PBE0-D3(BJ)//ωB97X-D3(BJ) gives the gas-phase silylation Ir(MeCp)(chd) + SiH4 → Ir(SiH3)(chd) + MeCpH (MeCpH: 1-methylcyclopentadiene, chd: 1,3-cyclohexadiene) (remark: not checked against measurements) a molar reaction enthalpy ΔrH at T = 298 K of 200.2 kJ mol⁻¹.
r2SCAN-D4//PBE0-D3(BJ) gives the gas-phase reaction Mn(EtCp)2 + H2O → Mn(EtCp)(OH) + EtCpH (remark: not checked against measurements; the functionals disagree widely; a ground state's spin is unsure) a ΔH(298 K) of reaction of 57.1 kJ mol⁻¹.
r2SCAN-D4//PBE0-D3(BJ) gives the gas-phase reaction MoO2I2 → MoOI2 + O (remark: not checked against measurements) an enthalpy change for the reaction at 298 K of 618.9 kJ mol⁻¹.
ωB97M(2)//PBE0-D3(BJ) predicts that the gas-phase reaction Mo(NtBu)2(NMe2)2 + NH3 → Mo(NtBu)2(NH2)(NMe2) + HNMe2 (remark: not checked against measurements) has a ΔH(298 K) of reaction of 18.0 kJ mol⁻¹.